First-principles data

reaction Ru(dmbd)* → Ru(CH3C(CH)C(CH2)CH3)* + H* on Ru(10-11), dmbd: 2,3-dimethylbutadiene by rev-vdW-DF2 (remark: this method missed its lab check) → activation energy from the adsorbed reactant 0.47 eV
isolated neutral Zn–Sn atom pair, lowest-energy electronic solution found by scalar-relativistic r2SCAN → energy spacing of the two most stable electronic configurations identified at an interatomic distance of 0.35 Å 0.87 eV, energy spacing of the two most stable electronic configurations identified at an interatomic distance of 0.4 Å 0.04 eV, energy spacing of the two most stable electronic configurations identified at an interatomic distance of 1 Å 0.67 eV, energy spacing of the two most stable electronic configurations identified at an interatomic distance of 1.1 Å 0.21 eV, energy spacing of the two most stable electronic configurations identified at an interatomic distance of 1.2 Å 0.27 eV, energy spacing of the two most stable electronic configurations identified at an interatomic distance of 1.3 Å 0.68 eV
a-SiCN:H with 39 at.% H (modeled as Si36N22C28H54), reaction Si-N + HBr → Si-Br + H-N of one molecule with one Si-N bond, single representative site, d(Si–N) = 1.77 Å, attacked Si coordination: 3 N + 1 C, leaving N coordination: 3 Si, ∠Si–N–Si = 118° and 122° to the breaking bond by rev-vdW-DF2 on r2SCAN+rVV10 geometries (remark: barely checked against measurements; the glass is a bond-switching model; probably about 0.2 eV too low, to judge by coupled cluster on molecules; the highest of 2 saddles; the molecule is no longer intact at the start) → reaction barrier measured from the molecule's most stable state beside the bond 0.81 eV
an extra Mo atom in amorphous Ga2O3, charge +5, mean over cells' lowest sites by r²SCAN (remark: a learned potential made the glass) → QTAIM charge of Mo 2.58 e, net spin magnetization 1 μ_B
HfPtAl [P-62m], structure optimized with r2SCAN by PBEsol + Boltzmann transport with a constant mean free path (remark: not checked against measurements) → transverse Lorentz-force magnetoresistance Δρ/ρ (mean over three axes, B × MFP = 100 T nm) 0.97 %, transverse Lorentz-force magnetoresistance Δρ/ρ (mean over three axes, B × MFP = 1000 T nm) 30 %, longitudinal orbital magnetoresistance Δρ/ρ at Bℓ = 100 T nm, averaged over three axes 0.45 %, longitudinal orbital magnetoresistance Δρ/ρ at Bℓ = 1000 T nm, averaged over three axes 12 %
antipolar orthorhombic (Pbca) HfO2 with Y on 12.5% of the cation sites and F on 6.25% of the anion sites, stress-free, one quasi-random Hf28Y4O60F4 cell by r2SCAN+rVV10 → effective coordination of Y atoms 6.9, average bond length of Y 2.264 angstrom, effective coordination of Hf atoms 6.8, average bond length of Hf 2.133 angstrom, effective coordination of O atoms 3.4, average bond length of O 2.139 angstrom
an isolated pair of neutral Be and P atoms, lowest electronic state found, relative to the separate atoms by scalar-relativistic Hartree-Fock (remark: not checked against measurements) → interatomic potential at 0.3 Å 703.3 eV, interatomic potential at 0.35 Å 501.8 eV, interatomic potential at 0.4 Å 363.0 eV, interatomic potential at 0.45 Å 266.4 eV, interatomic potential at 0.5 Å 198.6 eV, interatomic potential at 0.6 Å 116.4 eV
amorphous InGaZnO4, In atom (bonded to 5 O and 1 H; to 5 O without the defect; 2.39 Å from the defect) at an O vacancy holding two H (charge +2; as one H on metal and a hydroxyl; the missing O was bonded to 1 In, 1 Ga and 1 Zn; nearest metals Ga at 1.8 Å, In at 2.4 Å, Zn at 2.5 Å, Zn at 3.0 Å and Ga at 3.6 Å) by HSE06 on r2SCAN geometries (remark: such values missed their lab check, which had only other elements; a learned potential made the glass) → C_Q (e²qQ/h) of ¹¹⁵In -345 MHz
methylated amorphous SiO2 (a model of SiOCH), with 2.8 Si-CH3 and 1.4 OH per nm², reaction O-H* + Ru(tmm)(CO)3 → O-Ru(CO)3(tmm·H)* (Ru(tmm)(CO)3 = tricarbonyl(trimethylenemethane)ruthenium) at a full inhibitor layer of (dimethylamino)dimethyl(octyl)silane (bound by SiMe2(nOct)(NMe2) + H* → SiC10H23* + C2H7N; 0.7 per nm²), 1.45 nm² cell by r2SCAN+rVV10 (remark: one patch of a glass that a learned potential made; the slab may have a lower form) → d(H–C) of the reacting pair at the TS 1.53 angstrom, d(Ru–O) of the reacting pair at the TS 2.37 angstrom, d(O–H) of the reacting pair at the TS 1.13 angstrom, d(Ru–C) of the reacting pair at the TS 3.23 angstrom
isolated neutral S–Os atom pair, lowest-energy state found, with respect to the isolated atoms by scalar-relativistic PBE0 (remark: not checked against measurements; lacks spin-orbit coupling, which matters here) → interatomic potential at 1.6 Å 1.755 eV, interatomic potential at 1.8 Å -2.833 eV, interatomic potential at 2 Å -4.294 eV
ScF3(100) (5-fold-coordinated site), reaction ScI2* + F* + SiI4(g) → ScI3* + SiFI3(g) at a top Sc atom (originally bonded to 5 F), cell area 1.62 nm² by rev-vdW-DF2//r2SCAN+rVV10 (remark: not checked against measurements; a state may be metastable) → ligand-uptake reaction energy 0.78 eV
freestanding Hf0.5Zr0.5O2 membrane with (001) faces and 6 cation layers, derived from the monoclinic P21/c polymorph, Hf and Zr occupying alternate planes, 2×1 surface unit cell, adsorbate-free by HSE06 on r2SCAN+rVV10 geometries (remark: not checked against measurements; the k-mesh can miss a band edge) → bulk-referenced EA on the higher-vacuum-level side of the slab 3.62 eV, depth of the bulk conduction band minimum below vacuum on the lower-vacuum-level side 3.09 eV
gaseous AlH2(nBu), name: butyldihydridoaluminium by PBE0-D3(BJ)//ωB97X-D3(BJ) (remark: not checked against measurements) → electron affinity (adiabatic) 0.30 eV, VDE (anion) 0.99 eV
reaction ScCp2Cl(g) + 4 Al(C2H5)3(g) → Al3Sc(s) + AlCl(g) + 2 CpH(g) + 12 C2H4(g) + 5 H2(g) by r2SCAN+rVV10//rev-vdW-DF2 (remark: this method missed its lab check, putting depositions too far uphill) → reaction energy without zero-point or thermal corrections 15.35 eV, Gibbs free energy change at 200 °C for gaseous reactants and products each at 1 bar 4.38 eV, Gibbs free energy change at 300 °C for gaseous reactants and products each at 1 bar 2.43 eV, Gibbs free energy change at 400 °C for gaseous reactants and products each at 1 bar 0.51 eV
reaction Ir(cyclo[CCH2CH2CHCHCH2CH2CH])* → Ir* + cyclo[CCH2CH2CHCHCH2CH2CH]* on Ir(111) precovered with 3.9 O per nm², A = 1.03 nm² by harmonic transition-state theory on r2SCAN+rVV10//rev-vdW-DF2 (remark: the same calculation in rev-vdW-DF2 missed its lab check on clean surfaces' barriers; the saddle has no imaginary mode on a rigid slab; the layer rearranges into a higher form than its reference, and a lower one may exist; the barrier may be too low, as DFT didn't follow the whole path; DFT didn't follow the whole path) → log10 of the forward rate constant in s⁻¹ at 200 °C -9.1, log10 of the forward rate constant in s⁻¹ at 300 °C -5.2, log10 of the forward rate constant in s⁻¹ at 400 °C -2.5, lg(k_rev/s⁻¹) at 300 °C, site-normalised, unit coverages 1.9
Si(100)-(2×1) with the dangling bond of every dimer atom saturated by one F, N atom (bonded to H and 2 C, and to Si of the surface) of intact adsorbed HNMe2, θ = 0.85 nm⁻² by HSE06 ΔSCF on r2SCAN+rVV10 geometries → N 1s BE (vs. E_vac of the adsorbate-free surface, one-point calibration to experiment) 406.51 eV
surface reaction HI_ad → H_ad + I_ad on the Ni termination of δ-Ni2Si(100) (unit cell with b < a < c) by rev-vdW-DF2 (remark: this method missed its lab check; the saddle is mainly another motion than the bond's breaking) → activation energy from the adsorbed reactant 0.04 eV, ETS − E(gas-phase reactant) -0.73 eV
the gas-phase dissociative electron attachment e⁻ + AlH2Me → AlH2⁻ + CH3 by ωB97M-V//ωB97X-D3(BJ) (remark: not checked against measurements) → 0 K thermochemical threshold energy 2.48 eV
isolated neutral K–Ag atom pair, lowest-energy electronic solution found, head-on encounter, energy as ECM by scalar-relativistic Hartree-Fock (remark: not checked against measurements) → internuclear separation at closest approach for E = 1 eV 2.332 angstrom, internuclear separation at closest approach for E = 3 eV 2.039 angstrom, internuclear separation at closest approach for E = 10 eV 1.682 angstrom, internuclear separation at closest approach for E = 30 eV 1.375 angstrom, internuclear separation at closest approach for E = 100 eV 1.061 angstrom, internuclear separation at closest approach for E = 300 eV 0.816 angstrom
wurtzite-type ZnO with magnesium substituted on 66.7% of the cation sites, (0001) film, +2% epitaxial strain, one Mg32Zn16O48 SQS supercell by r2SCAN+rVV10 (remark: not checked against measurements) → c-axis longitudinal speed of sound under open-circuit conditions 6.67 km s⁻¹
non-crystalline In–Ga–Zn oxide with [In]:[Ga]:[Zn] = 2:1:2, O atom (bonded to 3 In and 1 Zn; 3.08 Å from the defect) at interstitial H (charge -1; as H on metal; nearest metals In at 1.9 Å, In at 2.0 Å, Zn at 3.1 Å, Zn at 3.3 Å and Zn at 3.5 Å) by r²SCAN (remark: such values missed their lab check; a learned potential made the glass; usually not the lowest form at this charge; includes a lasting rearrangement of the glass) → ¹⁷O NMR quadrupolar coupling parameter C_Q -1.71 MHz, quadrupole asymmetry parameter η 0.50
added nitrogen atom in amorphous TaN, averaged over cells, excluding ZPE by PBEsol on rescaled r2SCAN geometries (remark: not checked against measurements; exchange with the host's own atoms wasn't searched, and may be easier; for H in metallic glasses such barriers are mostly above the measured ones; a learned potential made the glass) → activation energy Qp for permeation from gaseous N2 on a per-atom basis 1.30 eV
ZnO (P63mc) with Ge on 2.08% of the Zn sites (8.8×10²⁰ cm⁻³), periodic array of neutral dopants, at the undoped r2SCAN lattice, no spin-orbit coupling by LAK on r2SCAN geometries (remark: not checked against measurements) → electron–dopant scattering potential (rms matrix element × cell volume) for states 0.60 Å⁻¹ apart and 1.05 eV from the band edge 110 eV Å³
bare Pt(111), inhibitor layer of pyridine (bound by pyridine → C5H4N* + ½ H2), 1.67 nm² cell by rev-vdW-DF2//r2SCAN+rVV10 (remark: r2SCAN+rVV10 missed its lab check on layers' densities and losses) → saturation coverage, until sites run out or further molecules gain over 1.1 eV less than the first 4.2 molecules per nm²